tetragonal H4 K2 Pd1 (I4/mmm), neutral point defect Vac_H (2-fold site), supercell of 35 atoms / DFT (PBEsol) / mean outward relaxation of the nearest neighbours around the defect 0.109 Å / largest displacement of a host atom 0.155 Å
monoclinic Hf3 O8 Sn1 (C2/m) / DFT (PBE) / mean atomic volume 13 Å³/atom